DFT results

compound; symmetry; system; method; remark; result
LaAuIn5; P4/mmm; neutral La-on-Au antisite, 28-atom cell, from the pure elements; r2SCAN+SOC; doubtful: it includes the strain energy of another functional's geometry; E_form 2.70 eV
GeSi6C; R3m; (11-20) surface, 9.2 Å film; DFT-HSE06; doubtful; electron affinity (EA) 4.90 eV
Co5Ga4Ge; P4/mmm; -; MACE-MPA-0 (machine-learned potential); -; ΔHf -0.25 eV atom⁻¹
Ac4 H4 S1 Se2 Te1; C2/m; -; mTASK; -; hole conductivity effective mass (directional harmonic mean) 1.540 m_0
Pd1 Pt11 Te6; P1; close pair; r2SCAN+SOC; doubtful: it includes the strain energy of another functional's geometry; pair interaction energy (negative = attractive) 0.219 eV
CmCdO2; P4/mmm; -; PBEsol+U; -; magnetic moment per atom 1.79 μB per atom
Ag1 Cl6 Co1 Rb2; P-3m1; (10-10) slab, 17.8 Å film; DFT-HSE06; -; electron affinity (EA) 3.36 eV
Hf4 N7 Ti1 V2; R3m; Zr-on-Hf substitution (site 4 of 4), 25% Zr; AM05; "not the ground state; doubtful"; DOS near EF (about ±0.4 eV) 0.482 states/eV per atom